Computed values

At the HSE06 level, monolayer puckered GeSe (free-standing) containing Zn_Ge (remark: a charge is only barely stable) shows a stable charge state at midgap Fermi level of 0.00 e, a maximum stable charge state of 0.00 e and a most negative stable charge state of -1 e. At the rev-vdW-DF2 on r2SCAN+rVV10 geometries level, lone platinum adatom on suspended monolayer 1H-MoS2 with one Mo and three of its coordinating S atoms missing, cut from the upper surface (remark: not checked against measurements; leaving the opening costs more) shows a through-sheet diffusion barrier from the deepest site of 1.69 eV.